- ZnAlSbTe (R3m): HSE12 computed smallest direct gap 2.270 eV, hole effective mass mh* harmonically averaged over directions 0.224 m₀
- CaAg2Zn2 (I4/mmm): PBEsol volume 19.4 Å^3/atom
- Mg3MoO6 (R3, rhombohedral), neutral missing molybdenum atom (V_Mo), 70 atoms/cell: HSE06 (remark: doubtful) computed largest eigenvalue gap in the neighborhood of the Fermi level 1.941 eV
- MoS3SeW (C2/m, monoclinic), freestanding sheet, 1 layer thick: LDA (remark: doubtful) hole effective mass mh* harmonically averaged over directions 2.986 m₀
- CrV (Fd-3m, cubic), (111) facet, 13.3-Å-thick slab: LDA E_vac − EF 4.13 eV
- Pd13Rh2 (P-1, triclinic), silver-on-rhodium substitution (Ag_Rh), sublattice concentration 1/4: r2SCAN (remark: doubtful: the run may have ended in a false, metastable or unconverged electronic or spin state) electronic density of states near the Fermi level (within about 0.4 eV) 1.577 states/eV per atom
- LiNbO3-type magnesium titanate, iridium-on-titanium substitution (Ir_Ti), 25% Ir doping: HSE06 computed largest eigenvalue gap in the neighborhood of the Fermi level 1.454 eV, computed occupied-unoccupied gap 1.454 eV, net spin magnetization integrated over the cell 1 μB, largest single-site spin moment (m_max) 0.571 μB; vs experiment: undoped MgTiO3 (R-3): band gap = 3.7 eV (298 K)
- Cu2Ga2S2Se3Zn (Cm, monoclinic): MACE-MPA-0 (machine-learned potential) Hill shear modulus 26.30 GPa, isotropic Young's modulus in the Voigt–Reuss–Hill (VRH) scheme 68.94 GPa, highest zone-center phonon frequency of the computed cell 330.2 1/cm, energy relative to the composition-weighted average of Cu2ZnGa2S5 and Cu2ZnGa2Se5 in their Cm forms 3.981 meV atom⁻¹, Poisson's ratio νH in the Hill approximation 0.311, longitudinal wave speed cL in a polycrystal 4.424 km s⁻¹
- AuSb2Sn3 (I4/mmm, tetragonal), neutral missing antimony atom (V_Sb), 30 atoms/cell: PBEsol electronic density of states near the Fermi level (within about 0.4 eV) 0.466 states/eV per atom
- RhAgP2O8 (C2/m): HSE06 magnetic moment 0.00 μB per atom
- Mg2SiTe4 (I-42m), Sb substituting for Te, 1 in 20: AM05 net spin magnetization integrated over the cell 0.999 μB, largest single-site spin moment (m_max) 0.290 μB
- Ag2BaSe2SiTe2 (Fmm2, orthorhombic), (110) facet, 10.9-Å-thick slab: HISS computed energy band gap 2.31 eV